First-principles data

When a free-standing (110) slab of tetragonal (P42/nmc) Hf0.5Zr0.5O2 with 6 cation layers (indices based on a 3.6 × 3.6 × 5.2 Å unit cell, layered Hf/Zr ordering, 1 adsorbed H2O per face, 26 Å² surface cell) is calculated with r²SCAN+rVV10 (remark: not checked against measurements; it may have no barrier to the lower form; only metastable), the mean bond length of O bound to 2 cations (at the surface) is 2.02 Å, the mean Bader charge of O bound to 2 cations (at the surface) is -1.25 e, the mean bond length of O bound to 3 cations (at the surface) is 2.13 Å, the mean Bader charge of O bound to 3 cations (at the surface) is -1.35 e, the mean bond length of OH bound to 2 cations (at the surface) is 2.17 Å and the mean Bader charge of OH bound to 2 cations (at the surface) is -0.68 e.

We ran r²SCAN+rVV10 on an isolated slab with 8 metal-atom layers built from bulk ferroelectric Pca21 ZrO2 in the (111) orientation (in-plane variable-cell relaxation, area A taken as cut, bare surfaces, polar axis ∥ [001]) (remark: not checked against measurements) and found that its mean bond length of O bound to 2 cations (at the polarization's positive face) is 2.01 Å, its mean Bader charge of O bound to 2 cations (at the polarization's positive face) is -1.27 e, its mean bond length of O bound to 3 cations (at the polarization's positive face) is 2.17 Å, its mean Bader charge of O bound to 3 cations (at the polarization's positive face) is -1.34 e, its mean bond length of O bound to 4 cations (at the polarization's positive face) is 2.22 Å and its mean Bader charge of O bound to 4 cations (at the polarization's positive face) is -1.36 e.

We ran r²SCAN+rVV10 on an isolated slab with 5 metal-atom layers built from bulk ferroelectric Pca21 HfO2 in the (011) orientation (polar axis along c, clean surfaces) (remark: not checked against measurements) and found that its mean bond length of O bound to 2 cations (at the polarization's positive face) is 2.00 Å, its mean Bader charge of O bound to 2 cations (at the polarization's positive face) is -1.28 e, its mean bond length of O bound to 3 cations (at the polarization's positive face) is 2.14 Å and its mean Bader charge of O bound to 3 cations (at the polarization's positive face) is -1.32 e.

When an isolated slab of 5 cation layers cleaved from bulk brookite TiO2 parallel to (100) (clean slab, indexed to a 9.2 × 5.4 × 5.1 Å bulk cell) is calculated with r²SCAN+rVV10 (remark: not checked against measurements), the mean bond length of O bound to 2 cations (at the face with the higher vacuum level) is 1.82 Å, the mean Bader charge of O bound to 2 cations (at the face with the higher vacuum level) is -1.04 e, the mean bond length of O bound to 3 cations (at the face with the higher vacuum level) is 1.96 Å and the mean Bader charge of O bound to 3 cations (at the face with the higher vacuum level) is -1.17 e.